At the CCSD(T)//ωB97X-D3(BJ) level, the SeS⁺ + S + 2e⁻ channel in electron ionization of gaseous SeS2 (remark: not checked against measurements) shows a thermochemical onset at 0 K of 11.36 eV. At the r2SCAN-D4//ωB97X-D3(BJ) level, the dissociation of an isolated SeS2 molecule into SeS and S⁻ upon capture of a free electron (remark: not checked against measurements) shows a thermochemical onset at 0 K of 0.39 eV. At the PBE0-D3(BJ)//ωB97X-D3(BJ) level, the dissociation of an isolated NbBr4 molecule into NbBr3 and Br⁻ upon capture of a free electron (remark: not checked against measurements) shows a thermochemical onset at 0 K of 0.26 eV. At the ωB97M-V//ωB97X-D3(BJ) level, the CoCl2⁺ + H + 2e⁻ channel in electron ionization of gaseous CoHCl2 (remark: not checked against measurements) shows a thermochemical onset at 0 K of 11.91 eV. At the ωB97M-V//ωB97X-D3(BJ) level, the gas-phase dissociative ionization e⁻ + IrCp(CO)(NCMe) → IrCp(NCMe)⁺ + CO + 2 e⁻ (NCMe: acetonitrile) (remark: not checked against measurements; far from the other functionals) shows a thermochemical onset at 0 K of 8.19 eV. At the r2SCAN-D4//ωB97X-D3(BJ) level, the gas-phase dissociative ionization e⁻ + MoCl(PMe3) → Mo(PMe3) + Cl⁺ + 2 e⁻ (remark: not checked against measurements; a ground state's spin is unsure) shows a thermochemical onset at 0 K of 18.05 eV. At the B2GP-PLYP-D3(BJ)//ωB97X-D3(BJ) level, the gas-phase negative-ion formation process GeBr + e⁻ → Br⁻ + Ge (remark: not checked against measurements; an atom's spin-orbit lowering may be too small) shows a thermochemical onset at 0 K of 0.28 eV. According to B2GP-PLYP-D3(BJ)//ωB97X-D3(BJ), the dissociation of an isolated IrFCl2 molecule into IrFCl and Cl⁻ upon capture of a free electron (remark: not checked against measurements) has a thermochemical onset at 0 K of -1.01 eV. At the ωB97M-V//ωB97X-D3(BJ) level, the gas-phase dissociative electron attachment e⁻ + CHFI2 → CFI2 + H⁻ (remark: not checked against measurements) shows a thermochemical onset at 0 K of 3.26 eV. According to PBE0-D3(BJ)//ωB97X-D3(BJ), the gas-phase dissociative ionization e⁻ + Ir(acac)(CO)2 → Ir(CO)2⁺ + acac + 2 e⁻ (acac: acetylacetonato) (remark: not checked against measurements; a ground state's spin is unsure) has a thermochemical onset at 0 K of 12.97 eV. At the r2SCAN-D4//ωB97X-D3(BJ) level, dissociative electron ionisation of isolated P(NH2)3 (products: P(NH2)2, NH2⁺, 2 e⁻) (remark: not checked against measurements) shows a thermochemical onset at 0 K of 14.33 eV. At the PBE0-D3(BJ)//ωB97X-D3(BJ) level, the gas-phase dissociative electron attachment e⁻ + IrCp(CO)(NH3) → IrCp(NH3)⁻ (rearranged) + CO (remark: not checked against measurements) shows a thermochemical onset at 0 K of 2.81 eV.